First-principles data

| Crystal | Space group | Case | Method | Result | experiment |
|---|---|---|---|---|---|
| WMn2O7 | C2/c, monoclinic | - | r2SCAN+U+rVV10 | net magnetization 0.00 Bohr magnetons per atom | - |
| MoW5 | Cmmm, orthorhombic | - | r2SCAN+DMFT at 600 K with a fixed double counting | spectral weight on magnetic ions normalised to the total at the poorer edge of the DMFT energy gap, assigned 0 if there is no gap or a broad band sets it 0.00 % | - |
| pyrite-type PtSb2 | - | nonmagnetic calculation | r2SCAN+rVV10 | density 10.72 g/cm3; atomisation energy per atom 4.43 eV per atom; density of states at the Fermi level 0.039 per eV per atom | PtSb2 (geversite, Pa-3): density = 10.91 g/cm³ (from X-ray cell) |
| Ca2PdZrO6 | Pmma | - | r2SCAN meta-GGA | density 5.20 g/cm3; energy relative to competing phases 43 meV/atom; atomisation energy per atom 5.70 eV per atom | - |
| AgHf2O6B | P321, trigonal | - | r2SCAN meta-GGA | density 8.05 g/cm3; energy relative to competing phases 233 meV/atom; atomisation energy per atom 6.61 eV per atom | - |
| SnGa2Fe | Pnma, orthorhombic | - | r2SCAN meta-GGA | ΔH_f 0.07 eV per atom | - |
| Ir2Sc2Ba3O12 | Pn-3m, cubic | - | r2SCAN meta-GGA | largest local moment 1.06 Bohr magnetons; magnetization 0.00 T; E(lowest non-FM order) − E(FM) -102 meV per magnetic atom | - |
| Sc2Se3 | R-3c, rhombohedral | - | r2SCAN+rVV10 | density 4.52 g/cm3; atomisation energy per atom 5.24 eV per atom | Sc2Se3 (Fddd): cohesive energy = 4.91 eV per atom (heats of formation); Sc2Se3 (Sc2S3 type, orthorhombic, Fddd): density = 4.55 g/cm³ (298 K) |